Computed values

Q: What does LAK on r2SCAN geometries give for an O atom (bonded to 1 Ga and 2 Zn; 3.85 Å from the defect) at interstitial H (charge -1; as a hydroxyl; nearest metals Zn at 2.4 Å, Zn at 2.4 Å, Ga at 2.6 Å, In at 2.9 Å and In at 3.5 Å) in low-density a-InGaZnO4 (ρ = 5.24 g/cm³) (remark: such values missed their lab check; a learned potential made the glass; it may ionize in a larger cell; metals trap two of the electrons, and in HSE06 such forms are almost never as stable as charge +1)?
A: The ¹⁷O quadrupole coupling constant (C_Q) is 4.77 MHz.